DFT results

tulameenite (FePt₂Cu), (100) facet; r2SCAN; surface energy per unit area 2.15 J/m²
In2Ga3AlAs6 in P1, (111) surface; r²SCAN+rVV10; surface energy per unit area 0.81 J/m²
Li₈Co₇IrC₃₂O₃₂ in P4̄3m; HSE06; calculated E_gap 4.86 eV
RbGa₃Te₄ in Pbam; r²SCAN+rVV10; density 5.06 g cm⁻³; energy relative to competing phases 21 meV/atom; cohesive energy per atom 3.10 eV atom⁻¹